DFT results

Within r²SCAN, Ge3Hf2SiTa4 (Amm2, orthorhombic) is found to have a shear sound speed (polycrystalline) of 2.968 km/s and a Debye temperature from elastic constants of 382.3 K. Within SevenNet-l3i5 (machine-learned potential), BiInNi6Sn4 (Amm2, orthorhombic) is found to have a shear sound speed (polycrystalline) of 1.762 km/s and a Debye temperature from elastic constants of 226.5 K.